DFT results

Rh(111) with 1.0 Br per nm² on its terrace, etch step *RhBr + *Br → RhBr2(g) (the Rh is an adatom, and takes Br from the terrace), 0.99 nm² cell by r2SCAN+rVV10 (remark: r2SCAN+rVV10's magnetism here may be an artefact; the saddle may be that of another motion) => rhodium-bromine distance in the transition-state geometry, for the bond that forms 3.78 angstrom, r‡(Rh-Br), shorter of two cleaved bonds 2.55 angstrom, Rh-Br interatomic distance at the saddle point, longer of two bonds the reaction breaks 2.57 angstrom, ω$_{imag}$ at the TS, lower bound on its absolute value 37 cm^-1